DFT results

PBEsol run on MgF2, slab model of the (110) surface, ~10 Å thick, outermost F replaced by H finished: computed band gap = 3.60 eV
r2SCAN+SOC run on BaPt2Zn2(100) slab (space group I4/mmm, tetragonal), slab thickness = 8.6 Å finished: computed band gap = 0.00 eV
HSE06 run on Cs2AgGaCl6 (space group Fm-3m), (110) surface, 7.2 Å film finished: computed band gap = 3.53 eV
HISS+SOC run on PbGe2F6 (space group C2/m) finished: computed band gap = 4.38 eV
HISS run on Hf2PdSi2(100) slab (space group C2/m, monoclinic), slab thickness = 17.9 Å finished: computed band gap = 0.00 eV
rev-vdW-DF2 run on PtPdS4 (space group C2/m, monoclinic) finished: computed band gap = 0.43 eV
r2SCAN run on NbMo4Cr (space group P4/mmm) finished: computed band gap = 0.00 eV
PBEsol run on Li4BaBi2(10-10) slab (space group R-3m, rhombohedral), slab thickness = 4.2 Å (remark: doubtful: the cells may differ in a second way, such as a distortion that only some of them made, so their differences needn't come from the stated change) finished: computed band gap = 0.00 eV
HSE06 run on Hf4In2BN(10-10) slab (space group P-3m1, trigonal), slab thickness = 8.6 Å finished: computed band gap = 0.00 eV
PBEsol+DMFT run on Zr2FeSi2(010) slab (space group C2/m, monoclinic), slab thickness = 3.9 Å finished: computed band gap = 0.00 eV
HSE06+D3(BJ) run on Nb3PtS8 (space group P-3m1, trigonal) finished: computed band gap = 0.00 eV
PBEsol run on CsTaSBr4 (space group C2, monoclinic) finished: computed band gap = 1.86 eV